Computed values

Within r2SCAN on r2SCAN+rVV10 geometries, a surface O atom (bonded to 2 Hf, and to C of the adsorbate; 0.6 Å below the adsorbate-free surface's top heavy atom) beside intact adsorbed hexafluorobutadiene on OH-terminated m-HfO$_{2}$(-111) (terminal OH: 2.3 nm⁻², bridging OH: 2.3 nm⁻²) (surface concentration Γ = 0.76 nm⁻²) (remark: a bond of the surface opens) is found to have a Bader charge on O in the ground state of -1.29 e and a Bader charge of O with the core hole (hole charge included) of -0.75 e. Interstitial Zn in wurtzite AlN (P63mc) (charge +2, no free-carrier scattering, averaged over directions) was studied in PBEsol (partly with r2SCAN force constants) + T-matrix and Boltzmann transport (remark: the same calculation in r2SCAN missed its lab check on dopants that give free carriers; the defect's scattering is probably a little low), where its lattice thermal conductivity at room temperature for a defect concentration of 1 × 10¹⁷ cm⁻³ equals 311 W/mK, its κ$_{ph}$ (T = 300 K, n$_{def}$ = 1 × 10¹⁸ cm⁻³) equals 299 W/mK, its lattice thermal conductivity at room temperature for a defect concentration of 1 × 10¹⁹ cm⁻³ equals 238 W/mK, its lattice thermal conductivity at room temperature for a defect concentration of 1 × 10²⁰ cm⁻³ equals 109 W/mK and its lattice thermal conductivity at room temperature for a defect concentration of 1 × 10²¹ cm⁻³ equals 33.6 W/mK. Lithium incorporated on the tin sublattice (LiSn) in rutile SnO$_{2}$ (P4$_{2}$/mnm, #136) was studied in DFT-r2SCAN, where its Bader charge of the Li atom in charge state -1 equals 0.91 e, its Bader charge of the Li atom in charge state -2 equals 0.91 e and its Bader charge of the Li atom in charge state -3 equals 0.91 e. A C atom (in C2H5F4W; bonded to 3 H and C) of the adsorbed product of the step O-WF5* + BEt3 → O-WEtF4* + BEt2F (earlier: WF6 binds at O-H and loses F as HF) on low-cristobalite SiO$_{2}$ (101) facet terminated by single silanols at 4.9/nm² (surface concentration Γ = 0.61 nm⁻²) was studied in r2SCAN ΔSCF on r2SCAN+rVV10 geometries (remark: not checked against measurements; the product may have lower forms), where its core-level C 1s binding-energy shift (relative to C bonded to 3 H and C in gaseous BEt3) equals -0.10 eV, its initial-state part of the C 1s shift (relative to C bonded to 3 H and C in gaseous BEt3) equals 0.73 eV and its final-state (screening) part of the C 1s shift (relative to C bonded to 3 H and C in gaseous BEt3) equals -0.83 eV. Within LAK on r2SCAN geometries, an In atom (neighbours O at 2.03, 2.09, 2.21 and 2.22 Å; nearest metal In at 3.04 Å; 2.26 Å from the defect) at an O vacancy (charge +1; the missing O was bonded to 4 In; nearest metals In at 2.2 Å, In at 2.3 Å, In at 2.5 Å, In at 2.5 Å and Ga at 3.5 Å) in InGaZnO$_{4}$ in a low-density amorphous state at 5.53 g/cm³ (remark: not checked against measurements; a learned potential made the glass; the isotropic part lacks core polarization; this form is never the stable one in HSE06) is found to have a Fermi contact term for ¹¹⁵In of 1492 MHz, a ¹¹⁵In hyperfine interaction along the principal axis of weakest coupling of 1438 MHz, a second-strongest principal hyperfine coupling to the indium-115 nucleus of 1444 MHz and a largest-magnitude eigenvalue of the In-115 hyperfine matrix of 1594 MHz. Within RPBE, Si_Zr-V_Zr pair in orthorhombic ZrSi$_{2}$ (Cmcm, #63) (remark: the same calculation in r2SCAN missed its lab check on diffusion in compounds) is found to have an effective formation energy at 300 °C and exact stoichiometry of 2.61 eV. the deposition of TiSi$_{2}$(s) from Ti(C$_{6}$H$_{6}$)$_{2}$(g) and 2 SiH$_{3}$N(CH$_{3}$)$_{2}$(g), releasing 2 C$_{6}$H$_{6}$(g), 2 CH$_{3}$NCH$_{2}$(g) and 4 H$_{2}$(g) was studied in ωB97M(2) with measured sublimation enthalpies and rev-vdW-DF2's formation energy of the solid (remark: the same calculation in ωB97M-V missed its lab check), where its ΔH_298K for the reaction equals 0.75 eV. Within transition-state theory on optB88-vdW//r2SCAN+rVV10, the reaction Ru(EtCp)(dmpd) → C14H19Ru* + H* (by C-H scission; Ru(EtCp)(dmpd) = (2,4-dimethylpentadienyl)(ethylcyclopentadienyl)ruthenium) at a full inhibitor layer of trimethoxy(propyl)silane (bound by Si(nPr)(OMe)3 → SiC6H15O3* + ½ H2; 1.9 per nm²) on bare Ru(0001) (1.57 nm² cell, gas at 10 Pa) (remark: not checked against measurements; an unconfirmed saddle; with estimated vibrations) is found to have an Arrhenius activation energy of the surface reaction starting from the adsorbed state at 250 °C of 1.77 eV, a decadic logarithm of the rate coefficient in s⁻¹ for reaction out of the adsorbed state at 250 °C of -3.0 and a log10 of the reactive sticking probability at 250 °C of -14.2. An O atom (bonded to 3 Al at 1.74 to 1.89 Å; 2.5 Å from the defect's centre; 5.1 Å into the amorphous Al2O3 from the interface) at an O vacancy (charge 0; 5.2 Å into the amorphous Al2O3 from the interface) in a stack of non-crystalline Al$_{2}$O$_{3}$ layer over a non-crystalline InGa$_{3}$Zn$_{2}$O$_{8}$ underlayer was studied in PBEsol ΔSCF on HSE06 geometries (remark: atoms' shifts narrowly missed their lab check; one small model of the interface; includes this model's interface dipole), where its O 1s BE shift (reference: mean peak position inside the amorphous InGa$_{3}$Zn$_{2}$O$_{8}$, defect absent) equals -0.50 eV, its O 1s initial-state shift with respect to the average binding energy in the interior of the amorphous InGa$_{3}$Zn$_{2}$O$_{8}$ without the defect equals -1.32 eV and its final-state term in ΔE$_{B}$(O 1s), taking the interior mean of the defect-free amorphous InGa$_{3}$Zn$_{2}$O$_{8}$ as zero equals 0.82 eV. An O atom (bonded to 4 In; 3.72 Å from the defect) at an O vacancy (charge +2; the missing O was bonded to 3 In and 1 Ga; nearest metals In at 2.2 Å, Ga at 2.3 Å, In at 2.3 Å, In at 2.8 Å and Ga at 3.1 Å) in amorphous In-Ga oxide (In:Ga = 3:1) was studied in LAK on r2SCAN geometries (remark: such values missed their lab check; a learned potential made the glass), where its C_Q(¹⁷O) equals -1.88 MHz. Li2PdSb (F-43m) (r2SCAN structure) was studied in LAK + Boltzmann transport with a constant mean free path (remark: not checked against measurements), where its orbital MR (B ⊥ I, Bλ = 100 T nm, three-axis average) equals 0.51 %, its orbital MR (B ⊥ I, Bλ = 1000 T nm, three-axis average) equals 18 %, its longitudinal orbital MR (three-axis average, field × mean free path = 100 T nm) equals 0.45 % and its longitudinal orbital MR (three-axis average, field × mean free path = 1000 T nm) equals 16 %. Within DFT-r2SCAN, the interstitial-interstitial B–H complex in cubic Cu (Fm-3m, #225) (108-site cell, d(B–H) = 3.72 Å, 1 host neighbor in common, CN(B–Cu) = 6, CN(H–Cu) = 6) (remark: not checked against measurements; the lone B has another site of nearly the same energy) is found to have a binding energy E$_{b}$ (positive values indicate an attractive interaction) of -0.014 eV. Within transition-state theory on optB88-vdW//r2SCAN+rVV10, MoCl5 adsorbed on a full inhibitor layer of 2,2,6,6-tetramethyl-3,5-heptanedione (enol) (bound by Hthd → C11H19O2* + ½ H2; 1.3 per nm²) on bare Mo(110) (1.54 nm² cell) (remark: not checked against measurements; its electronic state is in doubt; with estimated vibrations) is found to have a k$_{B}$ T² d ln k$_{des}$/dT for molecular desorption at 400 °C of 5.48 eV, a log10 of the first-order rate constant for molecular desorption in s⁻¹ at 250 °C of -34.8, a log10 of the first-order rate constant for molecular desorption in s⁻¹ at 400 °C of -23.0 and a log10 of the first-order rate constant for molecular desorption in s⁻¹ at 550 °C of -15.5. The reaction HF(g) → F(surface) + 1/2 H2(g) on F adsorbed on clean Al(111), coverage 4.8 nm⁻² (0.83 nm² surface cell) was studied in rev-vdW-DF2//r2SCAN+rVV10 (remark: r2SCAN+rVV10 missed its lab check; a rebuilt layer, which a real surface needn't reach), where its integral reaction energy at this coverage, averaged from zero coverage equals -1.67 eV. Within r2SCAN+rVV10, ZrCl4 adsorbed on a full inhibitor layer of butanethiol (bound by BuSH → C4H9S* + ½ H2; 5.6 per nm²) on clean TiN(100) surface (1.78 nm² supercell) (remark: not checked against measurements; the reference layer relaxed to a lower form) is found to have an energy change on adsorption of the intact molecule (negative if bound) of -0.34 eV. the breaking of the Si-Ge bond in a cluster model of SiGe, SiH$_{2}$(OH)-Ge(SiH$_{3}$)$_{3}$, on reaction with HF in the aqueous phase (3 additional explicit H₂O, etchant at 1 mol L⁻¹, associative reaction path) was studied in ωB97M-V/C-PCM//B3LYP-D4 (remark: this method missed its lab check; the change with temperature is unreliable; ωB97M-V's barriers for Ge and SiGe are far above those from measured etch rates), where its base-10 logarithm of the per-bond Eyring rate in s⁻¹ at 80 °C and an etchant concentration of 1 mol L⁻¹ equals 1.4.